{"compound": "C18H13Br", "space_group": "P-1", "method": "r2SCAN+rVV10", "cell volume per atom [Å^3/atom]": 10.2}
{"compound": "Mg2TeSe", "space_group": "R-3m", "method": "r²SCAN", "E_f [eV/atom]": -1.19}
{"compound": "Zr3FeAl3Ge2 (zirconium iron aluminum germanide)", "space_group": "P-62m", "method": "r²SCAN", "cell volume per atom [Å^3/atom]": 17.0}
{"compound": "Ba2ThF8 (barium thorium fluoride)", "space_group": "I4/mmm", "method": "r²SCAN", "Ba 5p orbital occupancy per atom": 5.9, "occupied Ba 5p band centre relative to the VBM [eV]": -8.23, "Th 6d orbital occupancy per atom": 1.1, "occupied Th 6d band centre relative to the VBM [eV]": -1.97, "Th 5f orbital occupancy per atom": 0.6, "occupied Th 5f band centre relative to the VBM [eV]": -1.03}
{"compound": "CeScS3 (cerium scandium sulfide)", "space_group": "Pnma", "method": "r2SCAN shifted to the HSE06 gap", "optical absorption edge at 1 μm⁻¹ (direct transitions only) [eV]": 2.82, "theoretical onset–gap separation (E_onset − E_gap) [eV]": 0.00, "optical absorption edge at 10 μm⁻¹ (direct transitions only) [eV]": 4.23, "α_direct at λ = 589 nm [per μm]": 0.00, "ideal solar cell efficiency for a 0.5 μm thick absorber with direct absorption only [%]": 6.0}
{"compound": "UNi2B2C", "space_group": "I4/mmm", "method": "r²SCAN", "B 2p orbital occupancy per atom": 2.5, "E_F-referenced center of mass of the occupied B 2p partial DOS [eV]": -4.60, "C 2p orbital occupancy per atom": 3.1, "E_F-referenced center of mass of the occupied C 2p partial DOS [eV]": -4.96}
{"compound": "Mn10Ge3Si3", "space_group": "P-62m", "method": "r²SCAN", "principal component of the electric field gradient at the germanium site [×10²¹ V/m²]": 8.73, "η_Q(Ge)": 0.76, "absolute value of eQV_zz/h at the germanium nucleus [MHz]": 41.4, "highest nuclear quadrupole resonance frequency of germanium [MHz]": 6.56, "principal component of the electric field gradient at the silicon site [×10²¹ V/m²]": 3.34, "η_Q(Si)": 0.82}
{"compound": "Sr3InP", "space_group": "C2/m", "method": "r2SCAN+rVV10", "B_0 [GPa]": 22}
{"compound": "Ti2FeGa intermetallic", "space_group": "P4/mmm", "method": "r²SCAN", "mean atoms-in-molecules (AIM) charge on Ti [e]": 1.16, "mean atoms-in-molecules (AIM) charge on Fe [e]": -1.19, "mean atoms-in-molecules (AIM) charge on Ga [e]": -1.12}
{"compound": "Hf4GaC2Sb", "space_group": "P-6m2", "method": "r²SCAN", "principal component of the electric field gradient at the antimony site [×10²¹ V/m²]": -19.4, "η_Q(Sb)": 0.00, "absolute value of eQV_zz/h at the antimony nucleus [MHz]": 255, "highest nuclear quadrupole resonance frequency of antimony [MHz]": 76.4}
{"compound": "double perovskite Sr2CuOsO6", "method": "r²SCAN", "net spin moment [Bohr magnetons per atom]": 0.10}
{"compound": "Pu(HF2)F2", "space_group": "Cmcm", "method": "r²SCAN", "electron density-of-states effective mass [mₑ]": 33, "effective DOS N_c (T = 300 K) [per cm³]": 4.8e+21, "energy distance to the next-lowest conduction band with the same spin orientation [eV]": 0.12, "hole DOS mass m_dh [mₑ]": 26, "VB effective density of states at 300 K [per cm³]": 3.4e+21, "VB1–VB2 splitting in the spin channel of the VBM [eV]": 0.27}